[r2SCAN molecular dynamics] dimerized Si0.5Ge0.5(100) (2×1) precovered with one H per dimer atom and loaded with an additional 3.3 HF per nm², recoil ejection of SiF3 from the surface, 4.517 eV of recoil energy imparted along the outward normal to the entire SiF3 moiety, attached via 1 Si–Ge bond with its Si lying 1.40 Å beneath the topmost atom, 1.22 nm² simulation cell, 0 K, single run: maximum restoring force on SiF3 = 1.94 eV/Å, outward normal displacement Δz of SiF3 at the force maximum = 0.90 angstrom, emission angle θ with respect to the surface normal as the SiF3 comes clear = 37 deg, lateral kinetic energy of SiF3 as it clears the surface = 0.17 eV, kinetic part of the SiF3 rovibrational energy at escape = 0.17 eV, kinetic energy in the slab upon escape of the SiF3 species = 0.20 eV
[r2SCAN molecular dynamics] Si(111), with one H on each top Si atom, then modified (added HF: 3.5 per nm²), recoil ejection of SiF3 from the surface, kick along the outward normal to the group SiF3 as a whole, which has 1 Si-Si bond to the surface and whose Si lies 0.93 Å below the highest atom, 1.15 nm² cell at 0 K, one trajectory after a recoil of 4.498 eV: maximum restoring force on SiF3 = 2.30 eV/Å, outward normal displacement Δz of SiF3 at the force maximum = 0.63 angstrom, emission angle θ with respect to the surface normal as the SiF3 comes clear = 4 deg, lateral kinetic energy of SiF3 as it clears the surface = 0.00 eV, kinetic part of the SiF3 rovibrational energy at escape = 0.03 eV, kinetic energy in the slab upon escape of the SiF3 species = 0.68 eV